DFT results

palmierite-type strontium phosphate; HSE06 hybrid DFT; calculated minimum direct band gap 7.61 eV; bandgap calculated with spin–orbit coupling (SOC) 7.43 eV
2H-SiC (P63mc); r2SCAN+rVV10; m_h* along the lightest direction 1.12 mₑ; hole effective mass in the heaviest direction 1.43 mₑ; energy separation between the VBM and the opposite-spin valence band edge 0.00 eV; VB1–VB2 splitting at the VBM 0.00 eV; vs measured: SiC (alpha, wurtzite, P63mc): hole mass = 1 m_e (300 K)
MgCrO4 (magnesium chromate) (C2/m, monoclinic); r2SCAN meta-GGA; formation enthalpy -2.28 eV atom⁻¹; vs measured: MgCrO4 (phase not stated): formation enthalpy = -318.3 kcal/mol
CdCaSiSe4 (Ama2, orthorhombic); HSE06 hybrid DFT; calculated VBM–CBM gap 2.80 eV
Fe7Ni2 (P-3m1), double counting: fixed, kelvin: 600; r2SCAN+DMFT at 600 K with a fixed double counting, paramagnetic; charge gap of the paramagnetic DMFT solution 0.0 eV
Ga6Ca5O14 (Cmc21, orthorhombic); r2SCAN meta-GGA; formation enthalpy -2.59 eV atom⁻¹
Pd4Te3Cl4 (P-1, triclinic); HSE06+D3; formation enthalpy -0.56 eV atom⁻¹
Ti2Nd2O5Se2 (I4/mmm, tetragonal), (001)-oriented surface; r2SCAN+rVV10 (remark: 4f levels left out); ionisation energy 6.46 eV
wurtzite indium phosphide, Cd in an interstitial position; the study of a defect (r2SCAN+rVV10, against HSE06's band edges); formation energy of the defect with the Fermi level at mid-gap, under growth conditions that favour it 2.11 eV; formation energy of the interstitial with the Fermi level at midgap, referenced to the pure element 2.11 eV
NiBi7Sb24S48 (Cm, monoclinic); r2SCAN+rVV10; formation enthalpy -0.31 eV atom⁻¹
Nb3TaC4 (Cmmm, orthorhombic); DFT (PBEsol); bulk elastic modulus 327 GPa
orthorhombic IrSrO3; r2SCAN meta-GGA; volume per atom 12.3 Å3/atom
Ga7Li2 (R3m, rhombohedral); r2SCAN meta-GGA; formation enthalpy -0.23 eV atom⁻¹
zinc-blende GaN (F-43m); a search for surface states (r2SCAN); calculated band gap narrowing due to unoccupied surface states 0.04 eV; calculated in-gap extent of occupied surface states above the bulk VBM 0.17 eV; calculated part of the energy gap E_g taken up by surface states 0.21 eV
Cu3SbSe3 (Pnma); an optimally tuned hybrid (PBE-based, with a spin-orbit correction); calculated direct–fundamental bandgap difference (optimally tuned hybrid functional) 0.20 eV
InGeSb (P-3m1, trigonal); r2SCAN+rVV10; bulk elastic modulus 48 GPa
Ag2InAlSe4 (I-4); HSE06+D3; calculated VBM–CBM gap 1.70 eV
Pd2Te3 (R-3m, rhombohedral); r2SCAN meta-GGA; G 23 GPa; modulus of elasticity 61 GPa
CdCu2SiS4 (Pmn21, orthorhombic); r2SCAN+rVV10; area-weighted mean surface energy from the Wulff construction 0.546 J m-2; formation energy of a 5 nm nanoparticle -0.549 eV atom⁻¹
SiO2 (Ibam), P on Si's site; r2SCAN, against HSE06's band edges; donor CTL below the CB minimum 1.88 eV; acceptor ionization energy ΔE_A from the valence band edge 5.74 eV; trap depth of the deepest defect level, relative to the nearest band edge 1.88 eV
Ti7ZrCa32N32 (P1, triclinic), (1-11)-oriented surface; r2SCAN meta-GGA (remark: may be polar); surface formation energy 1.26 J m-2
Mn3Fe9Co (P1), (12-2) surface; r2SCAN meta-GGA; r²SCAN adsorption energy of O -1.515 eV
Bi2FeO6 (P321); HSE06 hybrid DFT; calculated VBM–CBM gap 0.85 eV
Ti3ZnN (Cmcm), interstitial Cl; r2SCAN meta-GGA (remark: with one N atom pushed out of its site, with the framework broken); binding energy of a single interstitial Cl atom -1.48 eV